First-principles data

BeMg3SeTeS2 (Cm, #8) by DFT (PBEsol) => heat of formation -1.09 eV/atom